DFT results

[harmonic transition-state theory on RPBE//rev-vdW-DF2] the reaction AlCl3F* → AlCl2F* + Cl* on Al-terminated γ-TiAl(110): log10(k_1/s⁻¹), forward step, T = 200 °C = 12.4, log10(k_1/s⁻¹), forward step, T = 300 °C = 12.4, log10(k_1/s⁻¹), forward step, T = 400 °C = 12.4, log10 k_b (s⁻¹ per site, unit coverages) at 300 °C = 9.4
[harmonic transition-state theory on RPBE//rev-vdW-DF2] surface step IrF* + H* → Ir* + HF* on an Ir(111) surface (remark: the saddle is only one stage's, and another may be higher; DFT didn't follow the whole path): log10 of the forward rate constant in s⁻¹ at 200 °C, per site at unit coverages = -3.7, log10 of the forward rate constant in s⁻¹ at 300 °C, per site at unit coverages = -0.8, log10 of the forward rate constant in s⁻¹ at 400 °C, per site at unit coverages = 1.2, log10 k_b (s⁻¹ per site, unit coverages) at 300 °C = 9.9
[harmonic transition-state theory on optB88-vdW//rev-vdW-DF2] the reaction CHCHCHC* → CCHCHC* + H* on Co(0001) (remark: the same calculation in rev-vdW-DF2 missed its lab check on barriers): log10(k_1/s⁻¹), forward step, T = 200 °C = 9.5, log10(k_1/s⁻¹), forward step, T = 300 °C = 10.2, log10(k_1/s⁻¹), forward step, T = 400 °C = 10.7, log10 k_b (s⁻¹ per site, unit coverages) at 300 °C = 8.9
[harmonic transition-state theory on RPBE//rev-vdW-DF2] CH3N(C)CCHN(CH2)CH2* decomposition to CH2N(CH2)CHC* + CH3NC* on an Ni-terminated δ-Ni2Si(100) slab with axes labelled so that b < a < c: log10(k_1/s⁻¹), forward step, T = 200 °C = 4.5, log10(k_1/s⁻¹), forward step, T = 300 °C = 6.1, log10(k_1/s⁻¹), forward step, T = 400 °C = 7.3, log10 k_b (s⁻¹ per site, unit coverages) at 300 °C = 1.1
[harmonic transition-state theory on RPBE//rev-vdW-DF2] H atom transfer from adsorbed SiHI3 to the Si-terminated (112) surface of tetragonal WSi2, leaving SiI3* (remark: a pose with a barely broken bond is lower; further bonds break past the saddle; the reactant is unbound in this method, so this means little): log10(k_1/s⁻¹), forward step, T = 200 °C = 11.1, log10(k_1/s⁻¹), forward step, T = 300 °C = 11.5, log10(k_1/s⁻¹), forward step, T = 400 °C = 11.8
[harmonic transition-state theory on r2SCAN+rVV10//rev-vdW-DF2] the reaction CO* → C* + O* on Rh(111) precovered with 6.0 CO per nm², 1.01 nm² cell (remark: the same calculation in rev-vdW-DF2 missed its lab check on clean surfaces' barriers; the slab's lower magnetic state isn't used): log10(k_1/s⁻¹), forward step, T = 200 °C = -19.5, log10(k_1/s⁻¹), forward step, T = 300 °C = -14.0, log10(k_1/s⁻¹), forward step, T = 400 °C = -10.2, log10 k_b (s⁻¹ per site, unit coverages) at 300 °C = -2.0, decadic logarithm of the reactive sticking coefficient at 300 °C in the absence of blocking by the layer = -11.9
[harmonic transition-state theory on optB88-vdW//rev-vdW-DF2] *CH3O → *HCHO + *H over Ru(0001) (remark: the same calculation in rev-vdW-DF2 missed its lab check on barriers): log10(k_1/s⁻¹), forward step, T = 200 °C = 5.8, log10(k_1/s⁻¹), forward step, T = 300 °C = 7.0, log10(k_1/s⁻¹), forward step, T = 400 °C = 7.9, log10 k_b (s⁻¹ per site, unit coverages) at 300 °C = 7.0
[harmonic transition-state theory on rev-vdW-DF2] cleavage of iodine from surface-bound Al(CH3)I2, with Al(CH3)I and I both staying adsorbed, on Al3Ti(110) terminated by aluminum (remark: this method missed its lab check on barriers): log10(k_1/s⁻¹), forward step, T = 200 °C = 12.0, log10(k_1/s⁻¹), forward step, T = 300 °C = 12.0, log10(k_1/s⁻¹), forward step, T = 400 °C = 12.1, log10 k_b (s⁻¹ per site, unit coverages) at 300 °C = 12.1, base-10 logarithm of the reactive sticking coefficient at 300 °C = 0.0
[harmonic transition-state theory on optB88-vdW//rev-vdW-DF2] MoF5* dissociation to MoF4* + F* on B/Mo(110) with 23.2 B atoms/nm², 1.12 nm² of surface per periodic cell (remark: the same calculation in rev-vdW-DF2 missed its lab check on clean surfaces' barriers; a ligand has nearly left the adsorbed molecule; the saddle has no imaginary mode on a rigid slab): log10(k_1/s⁻¹), forward step, T = 200 °C = 12.7, log10(k_1/s⁻¹), forward step, T = 300 °C = 12.8, log10(k_1/s⁻¹), forward step, T = 400 °C = 12.8
[harmonic transition-state theory on rev-vdW-DF2] MoO2(NH2)Cl2* + H* → MoO2(NH2)Cl* + HCl* on the Mo/N-terminated β-Mo2N(001) surface (remark: this method missed its lab check on barriers; close to its periodic image, so may depend on the cell's size; only an estimate, as no saddle converged): log10 of the forward rate constant in s⁻¹ at 200 °C, per site at unit coverages = -3.8, log10 of the forward rate constant in s⁻¹ at 300 °C, per site at unit coverages = -0.6, log10 of the forward rate constant in s⁻¹ at 400 °C, per site at unit coverages = 1.6, log10 k_b (s⁻¹ per site, unit coverages) at 300 °C = 5.9
[harmonic transition-state theory on RPBE//rev-vdW-DF2] transfer of one chlorine atom from adsorbed Al(CH3CH(CH2)CH3)Cl2 to the Al/Ni-terminated NiAl(110) surface leaving adsorbed Al(CH3CH(CH2)CH3)Cl: log10(k_1/s⁻¹), forward step, T = 200 °C = 8.6, log10(k_1/s⁻¹), forward step, T = 300 °C = 9.4, log10(k_1/s⁻¹), forward step, T = 400 °C = 10.0, log10 k_b (s⁻¹ per site, unit coverages) at 300 °C = 11.4, base-10 logarithm of the reactive sticking coefficient at 300 °C = -5.3
[harmonic transition-state theory on optB88-vdW//rev-vdW-DF2] decomposition of adsorbed cyclic CH(SiI3)CHCHCHCH to adsorbed cyclopentadienyl and adsorbed SiI3 on the silicon-terminated (011) surface of RhSi in the MnP structure (axes ordered b < a < c) (remark: the same calculation in rev-vdW-DF2 missed its lab check on barriers; a reactant or product has no intact minimum): log10(k_1/s⁻¹), forward step, T = 200 °C = 3.3, log10(k_1/s⁻¹), forward step, T = 300 °C = 5.3, log10(k_1/s⁻¹), forward step, T = 400 °C = 6.6, base-10 logarithm of the reactive sticking coefficient at 300 °C = 0.0
[harmonic transition-state theory on r2SCAN+rVV10//rev-vdW-DF2] reaction H2* → 2 H* on Si-terminated tetragonal MoSi2(112) precovered with 12.1 Si per nm², 1.24 nm² of surface per periodic cell (remark: the same calculation in rev-vdW-DF2 missed its lab check on clean surfaces' barriers; the surface itself rearranges; the layer rearranges into a lower form than its reference): log10(k_1/s⁻¹), forward step, T = 200 °C = 5.5, log10(k_1/s⁻¹), forward step, T = 300 °C = 6.2, log10(k_1/s⁻¹), forward step, T = 400 °C = 6.7, log10 k_b (s⁻¹ per site, unit coverages) at 300 °C = -4.2, base-10 logarithm of the reactive sticking coefficient at 300 °C = -5.3
[harmonic transition-state theory on RPBE//rev-vdW-DF2] BH2OC(CH3)(CHC(CH3)(O))* → BH2* + acac* on Ni(111), acac: acetylacetonate (remark: the reactant is unbound in this method, so this means little): log10(k_1/s⁻¹), forward step, T = 200 °C = 5.3, log10(k_1/s⁻¹), forward step, T = 300 °C = 6.7, log10(k_1/s⁻¹), forward step, T = 400 °C = 7.7
[harmonic transition-state theory on RPBE//rev-vdW-DF2] *CH3NCH2 → *CH3NCH + *H over Cu(111): log10(k_1/s⁻¹), forward step, T = 200 °C = 0.9, log10(k_1/s⁻¹), forward step, T = 300 °C = 2.9, log10(k_1/s⁻¹), forward step, T = 400 °C = 4.4, log10 k_b (s⁻¹ per site, unit coverages) at 300 °C = 7.1, base-10 logarithm of the reactive sticking coefficient at 300 °C = -13.8
[harmonic transition-state theory on RPBE//rev-vdW-DF2] cleavage of hydrogen from surface-bound C2H4, with CH2CH and H both staying adsorbed, on CoSi2(111) terminated by silicon: log10(k_1/s⁻¹), forward step, T = 200 °C = 4.0, log10(k_1/s⁻¹), forward step, T = 300 °C = 5.5, log10(k_1/s⁻¹), forward step, T = 400 °C = 6.6, log10 k_b (s⁻¹ per site, unit coverages) at 300 °C = 3.6, base-10 logarithm of the reactive sticking coefficient at 300 °C = -11.0